First-principles data

non-crystalline SiO2 with 4.1 surface OH groups per square nanometer, reaction O-H* + HfCl4 → O-HfCl3* + HCl at a full inhibitor layer of (dimethylamino)dimethyl(3,3,3-trifluoropropyl)silane (bound by SiMe2(C2H4CF3)(NMe2) + H* → SiC5H10F3* + C2H7N; 2.1 per nm²), cell footprint 1.45 nm², gas pressure set to 10 Pa; transition-state theory on ωB97M-V//r2SCAN+rVV10 (remark: not checked against measurements; one patch of a glass that a learned potential made; the slab has a lower form; with estimated vibrations); Arrhenius activation energy for reaction from the adsorbed state (250 °C): 0.95 eV; base-10 logarithm of the unimolecular rate constant from the adsorbed state in s⁻¹ at 250 °C: 4.0; log10 k_r (reverse reaction, k_r in s⁻¹) at 250 °C: 10.5; log10 of the reaction probability at 250 °C: -5.5
bare W(110) slab, reaction LaCp3 → C15H14La* + H* (by C-H scission; LaCp3 = tris(cyclopentadienyl)lanthanum) at a full inhibitor layer of butanethiol (bound by BuSH → C4H9S* + ½ H2; 6.1 per nm²), cell footprint 1.48 nm², gas pressure set to 10 Pa; transition-state theory on optB88-vdW//r2SCAN+rVV10 (remark: not checked against measurements; from a constrained structure, not a true saddle; the final products' energy is unknown; the inhibitors move aside, over an unknown barrier; with estimated vibrations); log10 of the site-normalized net reaction rate in s⁻¹ at 150 °C, with competing channels neglected: -83.2; log10 of the site-normalized net reaction rate in s⁻¹ at 250 °C, with competing channels neglected: -67.8; log10 of the site-normalized net reaction rate in s⁻¹ at 350 °C, with competing channels neglected: -57.4
non-crystalline HfO2 with 6.7 surface OH groups per square nanometer, reaction Hf(NMe2)4 → HfC8H24N4(H)* (in which the surface's O-H bond parts, with what it took from the surface in brackets; Hf(NMe2)4 = tetrakis(dimethylamido)hafnium) at a full inhibitor layer of octylphosphonic acid (bound by OctPO3H2 + OH* → PC8H17O3* + H* + H2O; 5.0 per nm²), less one molecule per cell,, cell footprint 1.19 nm², gas pressure set to 10 Pa; transition-state theory on ωB97M-V//r2SCAN+rVV10 (remark: not checked against measurements; from a constrained structure, not a true saddle; one patch of a glass that a learned potential made; the reference layer relaxed to a lower form; with estimated vibrations); Arrhenius activation energy for reaction from the adsorbed state (250 °C): 3.41 eV; base-10 logarithm of the unimolecular rate constant from the adsorbed state in s⁻¹ at 250 °C: -23.0; log10 of the reaction probability at 250 °C: -35.2
non-crystalline Al2O3 with 7.2 surface OH groups per square nanometer, reaction O-H* + MoO2(acac)2 → O-MoO2(acac)* + Hacac (MoO2(acac)2 = bis(acetylacetonato)dioxomolybdenum) at a full inhibitor layer of acetic acid (bound by AcOH + OH* → C2H3O2* + H2O; 5.4 per nm²), cell footprint 1.11 nm², gas pressure set to 10 Pa; transition-state theory on r2SCAN+rVV10 (remark: not checked against measurements; crowded by its periodic images; one patch of a glass that a learned potential made; the inhibitors move aside, over an unknown barrier; the reference layer relaxed to a lower form; the slab has a lower form; with estimated vibrations); Arrhenius activation energy for reaction from the adsorbed state (250 °C): 2.71 eV; log10 of the pre-exponential factor for the reaction from the adsorbed state in s⁻¹ at 250 °C: 10.1; base-10 logarithm of the unimolecular rate constant from the adsorbed state in s⁻¹ at 250 °C: -15.9
bare Cu(111) slab, reaction [C4H9S]* + TiI4 → I* + [C4H9S]TiI3 at a full inhibitor layer of butanethiol (bound by BuSH → C4H9S* + ½ H2; 6.1 per nm²), less one molecule per cell,, cell footprint 1.48 nm², gas pressure set to 10 Pa; transition-state theory on optB88-vdW//r2SCAN+rVV10 (remark: not checked against measurements; from a constrained structure, not a true saddle; the separated products may be too high; the top may be a constrained point on the way into the layer; with estimated vibrations); log10 of the site-normalized net reaction rate in s⁻¹ at 250 °C, with competing channels neglected: -10.8; log10 of the site-normalized net reaction rate in s⁻¹ at 400 °C, with competing channels neglected: -8.6; log10 of the site-normalized net reaction rate in s⁻¹ at 550 °C, with competing channels neglected: -7.1
pristine TiN(100), reaction Ru(tmm)(CO)3 → Ru(tmm)(CO)2* + CO* (Ru(tmm)(CO)3 = tricarbonyl(trimethylenemethane)ruthenium) at a full inhibitor layer of butylsilane (bound by SiH3(nBu) → SiC4H11* + ½ H2; 5.6 per nm²), less one molecule per cell,, surface cell area 1.78 nm²; r2SCAN+rVV10 (remark: an unconfirmed saddle); q_B(reacting Ti, TS) from Bader charge analysis: 1.88 e; q_B(reacting Ru, TS) from Bader charge analysis: 0.81 e; q_B(reacting C, TS) from Bader charge analysis: 1.18 e
amorphous InGaZnO4 with 6.9 OH per nm², reaction O-H* + Hf(NEtMe)4 → O-Hf(NEtMe)3* + HNEtMe (Hf(NEtMe)4 = tetrakis(ethylmethylamido)hafnium), 2.33 nm² cell; r2SCAN+rVV10 (remark: not checked against measurements; one patch of a glass that a learned potential made; other bonds change too; the slab has a lower form); final-state energy with products adsorbed, relative to reactants at infinite separation: -3.31 eV; ΔE_r for non-interacting reactants going to non-interacting products: -2.23 eV; byproduct desorption energy, E_des: 1.08 eV
OH/H-terminated Si0.5Ge0.5(100) (Si-OH and Ge-H on every dimer, alternating from side to side along the row), reaction Ge-H* + MoCl5 → Ge-MoCl4* + HCl, surface cell area 1.22 nm²; rev-vdW-DF2//r2SCAN+rVV10 (remark: not checked against measurements; one random arrangement of the alloy); ΔE_r for non-interacting reactants going to non-interacting products: -1.00 eV
Ru(0001) precovered with one monolayer of H in threefold fcc hollows, tricarbonyl(2,3-dimethylbutadiene)ruthenium adsorbed, surface cell area 1.01 nm²; transition-state theory on optB88-vdW//r2SCAN+rVV10 (remark: not checked against measurements; another reaction may be faster); Arrhenius desorption activation energy of the intact molecule at 250 °C: 0.63 eV; log10(k_des/s⁻¹) for molecular desorption at 150 °C: 9.8; log10(k_des/s⁻¹) for molecular desorption at 250 °C: 11.3; log10(k_des/s⁻¹) for molecular desorption at 350 °C: 12.3; log10(k_des/s⁻¹) for molecular desorption at 450 °C: 12.9
bare Ta(110) slab, reaction MoF6 → MoF4* + F* + F*, surface cell area 1.23 nm²; rev-vdW-DF2//r2SCAN+rVV10 (remark: not checked against measurements; a structure isn't fully relaxed; its electronic state is in doubt; other bonds change too); ΔE_rxn (separated reactants → adsorbed products, surface annealed): -7.10 eV
bare Mo(110) slab, MoO2Cl2 adsorbed on a full inhibitor layer of butyltrihydroxysilane (bound by Si(nBu)(OH)3 → SiC4H11O3* + ½ H2; 5.2 per nm²), cell footprint 1.54 nm², gas pressure set to 10 Pa; transition-state theory on r2SCAN+rVV10 (remark: not checked against measurements; the adsorbed precursor is ionized, so this holds only at about one per cell; the reference layer relaxed to a lower form; with estimated vibrations); log10 of the equilibrium fractional coverage by the intact molecule at 400 °C, ignoring reactions: -6.7
native oxide of Co metal (wurtzite CoO(0001) model, 5.7 bridging OH groups per nm²), reaction RuCpEt(CO)2 → Ru(C5H5)(CO)2* + Et* (RuCpEt(CO)2 = dicarbonyl(cyclopentadienyl)(ethyl)ruthenium), surface cell area 1.40 nm²; HSE06-D3(BJ)//r2SCAN+rVV10 (remark: not checked against measurements); final-state energy with products adsorbed, relative to reactants at infinite separation: 1.60 eV
bare TaN(100), cubic phase, distorted, reaction HfCp(OMe)3 → Hf(C5H5)(OMe)2* + OMe* (HfCp(OMe)3 = (cyclopentadienyl)trimethoxohafnium), surface cell area 1.54 nm²; RPBE//r2SCAN+rVV10 (remark: r2SCAN+rVV10 missed its lab check on barriers; a structure isn't fully relaxed; its electronic state is in doubt; the ideal slab's distortion is peculiar to this cell); activation energy from the adsorbed state: 1.51 eV; TS energy relative to separated reactants: 0.22 eV
4H-SiC(0001), with one OH on each top Si atom, reaction O-H* + Hf(MeCp)2Me(OMe) → O-Hf(MeCp)2Me* + MeOH (Hf(MeCp)2Me(OMe) = methoxo(methyl)bis(methylcyclopentadienyl)hafnium), 0.98 nm² cell, gas at 10 Pa; transition-state theory on r2SCAN+rVV10 (remark: this method missed its lab check on sticking probabilities; on the hexagonally stacked one of this polytype's two terraces; with estimated vibrations); log10 of the site-normalized net reaction rate in s⁻¹ at 150 °C, with competing channels neglected: -15.4; log10 of the site-normalized net reaction rate in s⁻¹ at 250 °C, with competing channels neglected: -13.3; log10 of the site-normalized net reaction rate in s⁻¹ at 350 °C, with competing channels neglected: -11.9; log10 of the site-normalized net reaction rate in s⁻¹ at 450 °C, with competing channels neglected: -10.8
Si(100)-(2×1), with one NH2 and one H on each dimer, and every NH2 on the same side of the row, reaction N-H* + MoO2Cl2 → N-MoO2Cl* + HCl, 1.18 nm² cell, gas at 10 Pa; transition-state theory on optB88-vdW//r2SCAN+rVV10 (remark: r2SCAN+rVV10 missed its lab check on sticking probabilities; the adsorbed by-product has given its proton to another atom); log10 of the site-normalized net reaction rate in s⁻¹ at 150 °C, with competing channels neglected: 3.9; log10 of the site-normalized net reaction rate in s⁻¹ at 250 °C, with competing channels neglected: 3.6; log10 of the site-normalized net reaction rate in s⁻¹ at 350 °C, with competing channels neglected: 3.2; log10 of the site-normalized net reaction rate in s⁻¹ at 450 °C, with competing channels neglected: 2.7
Mo native oxide, modeled as a-MoO3 with 4.1 OH/nm², reaction [C2H5O]* + Ru(tmm)(CO)3 → [C2H5O]Ru(tmm)(CO)2* + CO (Ru(tmm)(CO)3 = tricarbonyl(trimethylenemethane)ruthenium) at a full inhibitor layer of ethanol (bound by EtOH + OH* → C2H5O* + H2O; 3.4 per nm²), cell footprint 1.46 nm², gas pressure set to 10 Pa; transition-state theory on HSE06-D3(BJ)//r2SCAN+rVV10 (remark: not checked against measurements; a higher saddle may lie on the way; a structure isn't fully relaxed; no saddle was found; one patch of a glass that a learned potential made; the products lie above the transition state; with estimated vibrations); log10 of the site-normalized net reaction rate in s⁻¹ at 150 °C, with competing channels neglected: -13.7; log10 of the site-normalized net reaction rate in s⁻¹ at 250 °C, with competing channels neglected: -10.8; log10 of the site-normalized net reaction rate in s⁻¹ at 350 °C, with competing channels neglected: -8.7